Calculated properties

Crystal  System  Method  Remark  Result
F-terminated TiN(111) (a full F monolayer on the sites of the next N layer)  tetrakis(dimethylamido)hafnium adsorbed, cell footprint 0.93 nm²  transition-state theory on r2SCAN+rVV10  not checked against measurements  log10 of the rate constant of molecular desorption in s⁻¹ (150 °C) 12.6
chlorinated monoclinic HfO2(-111) slab with a terminal Cl density of 2.3 nm⁻² and a bridging Cl density of 6.9 nm⁻²  Mo(CO)6 adsorbed, cell footprint 1.31 nm²  transition-state theory on HSE06-D3(BJ)//r2SCAN+rVV10  not checked against measurements; includes the strain of a crowded layer  log10 of the rate constant of molecular desorption in s⁻¹ (150 °C) 10.7; log10 of the rate constant of molecular desorption in s⁻¹ (250 °C) 11.9; log10 of the rate constant of molecular desorption in s⁻¹ (350 °C) 12.6; log10 of the rate constant of molecular desorption in s⁻¹ (450 °C) 13.2
clean W(110) surface  dimethylbis(methylcyclopentadienyl)hafnium adsorbed on a full inhibitor layer of butanethiol (bound by BuSH → C4H9S* + ½ H2; 6.1 per nm²), less one molecule per cell,, cell footprint 1.48 nm²  transition-state theory on r2SCAN+rVV10  not checked against measurements; the reference layer relaxed to a lower form; with estimated vibrations  log10 of the rate constant of molecular desorption in s⁻¹ (150 °C) 11.9
clean Cu(111) surface  dicarbonyl(cyclopentadienyl)(ethyl)ruthenium adsorbed on a full inhibitor layer of aniline (bound by aniline → C6H6N* + ½ H2; 5.4 per nm²), cell footprint 1.48 nm²  transition-state theory on optB88-vdW//r2SCAN+rVV10  not checked against measurements; with estimated vibrations  log10 of the rate constant of molecular desorption in s⁻¹ (150 °C) 11.8; log10 of the rate constant of molecular desorption in s⁻¹ (250 °C) 13.0